First-principles data

When a N-for-O substitution in Ba2 La1 O6 Ru1 (space group R-3) (1 in 18) is calculated with optB88-vdW (remark: not the ground state; doubtful: it includes the strain energy of another functional's geometry), the substitution energy E_sub is 3.6 eV.
When a (10-10) film of CoNiGe (about 11 Å thick (on the ordered crystal's own axes), with Ir for the outermost Co) is calculated with DFT (PBEsol), the work function φ is 5.2 eV.
When Al2 Hf1 Zr3 (space group P-3m1) is calculated with DFT-LDA, the D(E) averaged from about 0.4 eV below to about 0.4 eV above E_F is 0.926 states/eV per atom and the mixing enthalpy with respect to P63/mmc Zr₂Al and P63/mmc Hf₂Al is -1.696 meV atom⁻¹.
When a neutral Hf vacancy in HfVCo4 (space group F-43m) (24-atom cell) is calculated with r2SCAN meta-GGA, the D(E) averaged from about 0.4 eV below to about 0.4 eV above E_F is 0.989 states/eV per atom, the spin polarization near the Fermi level is -23.17 % and the maximum local spin moment is 1.870 μB.
When C1 Cr2 La2 Si2 (space group I4/mmm) is calculated with PBEsol+DMFT, the largest screened d-shell local moment in the paramagnetic phase is 0.529 μB, the instantaneous d-shell moment (maximum over sites) is 1.966 μB and the quasiparticle mass renormalization is 1.339.
We ran TASK on NbCo (space group Pnma) and found that its D(E) averaged from about 0.4 eV below to about 0.4 eV above E_F is 0.671 states/eV per atom.
We ran DFT-LDA on Ge1 Si2 Y6 Zn3 (space group C2/m) and found that its theoretical energy band gap is 0.0 eV.
When a Fe-for-Au substitution in Au1 Pt3 (space group Pm-3m) (1 in 8) is calculated with MACE-MPA-0 (machine-learned potential), the substitution energy E_sub is -1.3 eV.